Simulation summary

## Cu (Fm-3m), cleavage along a (111) plane decorated with H interstitials, after cleavage and relaxation with H left on the surface, electrically neutral slab, plane-to-plane distance 2.06 Å where cut, H areal density in the plane 36.17 atoms/nm² or 2 per primitive mesh
r2SCAN results
electron work function (of the face with H): 4.9 eV

## (201) PtSi surface (Pnma), outer planes as cut: Si/Pt/Pt/Si at depths of 0.0/0.1/1.1/1.2 Å, axes: 5.7 × 3.6 × 6.0 Å
rev-vdW-DF2 results
remark: not checked against measurements
electron work function: 5.3 eV
expt.: PtSi (Pnma): work function = 5.4 eV (approximate mid-value of reported values)

## coherently strained 2 ML Pd overlayer on Ru(0001)
PBEsol results
remark: the added element's arrangement is assumed
electron work function: 5.4 eV

## RuAl (Pm-3m), (320) surface, unreconstructed, vicinal to (110), second lowest-energy edge termination in PBEsol at midway chemical potentials, whose least coordinated atom is Ru with 8 neighbours, with 0.5 fewer Al atoms per period than the crystal and its terraces would have
LDA on rescaled PBEsol geometries results
remark: not checked against measurements
electron work function: 4.8 eV

## Co (P6_3/mmc), cleavage along a (0001) plane doped with Al at Co sites, Al at the cleaved surface after relaxation, Al areal density 4.78 nm⁻², i.e. 1 per 4 in-plane primitive cells, uncharged cell, interlayer spacing 1.98 Å at the cut
PBEsol results
electron work function (of the face with Al): 4.9 eV

## (10-11) VSi2 surface (P6_222), outer planes as cut: VSi/V/VSi/Si at depths of 0.0/0.6/1.1/1.7 Å
r²SCAN+rVV10//rev-vdW-DF2 results
remark: not checked against measurements
electron work function: 4.2 eV
expt.: VSi2 (P6222): work function = 3.2 eV (298 K)

## graphene under 3% of biaxial tension
rev-vdW-DF2 results
electron work function: 4.6 eV

## (102) Al3Nb surface (I4/mmm), axes: 3.8 × 3.8 × 8.6 Å
r²SCAN+rVV10//rev-vdW-DF2 results
remark: not checked against measurements
electron work function: 4.2 eV

## MoSi2, crystal surface cut parallel to the (4 3 -3) plane, C11b structure, unreconstructed, vicinal to (110)
LDA on rescaled PBEsol geometries results
remark: not checked against measurements
electron work function: 4.4 eV

## Ta(110) with Ga in a quarter of its top layer
RPBE results
remark: the added element's arrangement is assumed
electron work function: 4.2 eV

## (100) Rh2Si surface (Pnma), outer planes as cut: Rh/Rh/Si/Si at depths of 0.0/0.7/1.1/1.4 Å, axes: 5.5 × 3.9 × 7.4 Å
optB88-vdW//rev-vdW-DF2 results
remark: not checked against measurements
electron work function: 4.8 eV

## W (Im-3m), crystal surface cut parallel to the (4 3 -1) plane, non-reconstructed, misoriented from the (110) plane
RPBE on rescaled PBEsol geometries results
remark: not checked against measurements
electron work function: 4.4 eV

## (10-11) Al5W surface (P6_322), outer planes as cut: W/Al/W/Al at depths of 0.0/0.3/0.6/0.9 Å
rev-vdW-DF2 results
remark: not checked against measurements
electron work function: 4.2 eV

## (10-11) Ti5Si3 surface (P6_3/mcm), outer planes as cut: Si/Ti/TiSi/Ti at depths of 0.0/0.1/0.4/0.8 Å
rev-vdW-DF2 results
remark: not checked against measurements
electron work function: 4.0 eV
expt.: Ti5Si3 (P63/mcm): work function = 3.71 eV

## CoSi2, (553) surface, fluorite structure, unreconstructed, terrace ending in a whole Si-Co-Si layer, vicinal to (111), lowest-energy edge termination in PBEsol at midway chemical potentials, whose least coordinated atom is Co with 6 neighbours, stoichiometric
r²SCAN+rVV10 on rescaled PBEsol geometries results
remark: not checked against measurements
electron work function: 5.2 eV

## Rh(111) with Mg in a quarter of its top layer
r²SCAN+rVV10 results
remark: the slab's magnetism may be an artefact; the added element's arrangement is assumed
electron work function: 4.8 eV

## NbSi2 (P6422), (10-12) surface, outer planes as cut: Si/Si2/Si/NbSi at depths of 0.0/0.5/0.9/1.3 Å
r²SCAN+rVV10//rev-vdW-DF2 results
remark: not checked against measurements
electron work function: 5.0 eV
expt.: NbSi2 (P6222): work function = 4.19 eV (298 K)

## RhSi (Pnma), (100) surface, outer planes as cut: Si/Rh2/Si/Si at depths of 0.0/1.0/2.1/2.8 Å, axes: 5.6 × 3.1 × 6.4 Å
optB88-vdW//rev-vdW-DF2 results
remark: not checked against measurements
electron work function: 5.0 eV

## (775) Al surface (Fm-3m), non-reconstructed, misoriented from the (111) plane
r²SCAN+rVV10 on rescaled PBEsol geometries results
remark: not checked against measurements
electron work function: 4.2 eV
expt.: Al (Fm-3m): work function = 4.28 eV (clean metal electrode)

## (111) TiSi surface (Pnma), outer planes as cut: Si/Si/Ti/Si at depths of 0.0/0.3/1.0/1.1 Å, axes: 6.5 × 3.6 × 5.0 Å
rev-vdW-DF2 results
remark: not checked against measurements
electron work function: 4.8 eV

## (210) AlPd surface (P2_13), outer planes as cut: Al/Pd/AlPd/AlPd at depths of 0.0/0.1/0.3/1.8 Å
RPBE//rev-vdW-DF2 results
remark: not checked against measurements
electron work function: 4.1 eV

## coherently strained Ag monolayer on Pt(111)
PBEsol results
remark: the added element's arrangement is assumed
electron work function: 4.8 eV

## TiSi2 (Fddd), (110) surface, outer planes as cut: Ti2/Si2/Si2/Ti2 at depths of 0.0/0.7/1.4/2.1 Å, axes: 4.8 × 8.3 × 8.5 Å
rev-vdW-DF2 results
remark: not checked against measurements
electron work function: 3.6 eV
expt.: TiSi2 (Fddd): work function = 3.95 eV

## (111) Al2Cu surface (I4/mcm), outer planes as cut: Al2/Al/Cu2/Al at depths of 0.0/0.6/0.8/1.0 Å, axes: 6.0 × 6.0 × 4.9 Å
RPBE//rev-vdW-DF2 results
remark: not checked against measurements
electron work function: 4.2 eV

## I(0.25 ML)/Ir(111)
RPBE results
remark: the added element's arrangement is assumed
electron work function: 4.1 eV

## Ni2Al3 (P-3m1), (0001) surface, outer planes as cut: Al/Ni/Al/Al at depths of 0.0/0.7/1.7/3.2 Å, axes: 4.0 × 4.0 × 4.9 Å
rev-vdW-DF2 results
remark: not checked against measurements
electron work function: 4.5 eV

## (103) Al3Zr surface (I4/mmm), outer planes as cut: Al/Al/Al/Al at depths of 0.0/0.4/0.8/1.2 Å, number 2 by rising energy of 2 such terminations, which differ deeper down, axes: 4.0 × 4.0 × 17.3 Å
optB88-vdW//rev-vdW-DF2 results
remark: not checked against measurements
electron work function: 4.3 eV
expt.: Al3Zr (phase not stated): work function = 3.31 eV (1400 K, approximate)

## WSi2, crystal surface cut parallel to the (2 1 -3) plane, C11b structure, unreconstructed, vicinal to (110)
RPBE on rescaled PBEsol geometries results
remark: not checked against measurements
electron work function: 4.2 eV

## (103) TiAl3 surface (I4/mmm), outer planes as cut: Al/Al/Ti/Al at depths of 0.0/0.6/1.1/1.7 Å, axes: 3.8 × 3.8 × 8.6 Å
r²SCAN+rVV10//rev-vdW-DF2 results
remark: not checked against measurements
electron work function: 4.4 eV

## (021) ZrSi2 surface (Cmcm), outer planes as cut: Zr/Zr/Si/Si at depths of 0.0/0.3/0.9/1.3 Å, axes: 3.7 × 14.8 × 3.7 Å
r²SCAN+rVV10//rev-vdW-DF2 results
remark: not checked against measurements
electron work function: 3.1 eV
expt.: ZrSi2 (Cmcm): work function = 3.95 eV

## (102) NiSi surface (Pnma), outer planes as cut: Ni/Ni/Si/Ni at depths of 0.0/0.6/1.2/1.3 Å, axes: 5.2 × 3.4 × 5.6 Å
rev-vdW-DF2 results
remark: not checked against measurements
electron work function: 4.4 eV
expt.: NiSi (Pnma): work function = 4.82 eV

## (001) AlCu surface (C2/m), outer planes as cut: Al/Al/Al/Cu at depths of 0.0/0.2/0.4/1.7 Å, axes: 12.1 × 4.1 × 6.9 Å
rev-vdW-DF2 results
remark: not checked against measurements
electron work function: 4.6 eV